DFT results

the gas-phase reaction WO2F2 + SiH4 → WO2HF + SiH3F | transition-state theory on PBE0-D3(BJ) (remark: not checked against measurements) | base-10 logarithm of the per-molecule reaction rate in s⁻¹ at 200 °C and p(co-reactant) = 100 Pa: -4.2 | base-10 logarithm of the per-molecule reaction rate in s⁻¹ at 300 °C and p(co-reactant) = 100 Pa: -3.0 | base-10 logarithm of the per-molecule reaction rate in s⁻¹ at 400 °C and p(co-reactant) = 100 Pa: -2.1
CCC* → C2* + C* on Ru(0001) | optB88-vdW//rev-vdW-DF2 (remark: the same calculation in rev-vdW-DF2 missed its lab check; only an estimate, as no saddle converged) | activation energy from the adsorbed reactant: 1.35 eV
chlorinated α-Al$_{2}$O$_{3}$(0001) surface with 5.1 terminal Cl/nm² and 5.1 bridging OH/nm², etch step *AlCl + *OH + HF(g) + HF(g) → *AlCl-F + HF(g) + H2O(g) (HF turning OH into H2O, with a second HF as the proton's relay), 1.37 nm² surface cell | rev-vdW-DF2//r²SCAN+rVV10 (remark: not checked against measurements) | reaction barrier measured from the adsorbed initial state: 1.23 eV | barrier height relative to the separated reactants: 0.34 eV
low-density a-InGaZnO$_{4}$ model with ρ = 5.24 g·cm⁻³, O atom (bonded to 2 Ga and 1 Zn; 3.84 Å from the defect) at interstitial H (charge +1; as a hydroxyl; nearest metals Ga at 2.5 Å, Zn at 2.7 Å, In at 2.9 Å, Ga at 3.0 Å and In at 3.0 Å) | r2SCAN (remark: such values missed their lab check; a learned potential made the glass) | ¹⁷O quadrupolar coupling constant C_Q: 5.82 MHz | quadrupolar asymmetry parameter η$_{Q}$: 0.51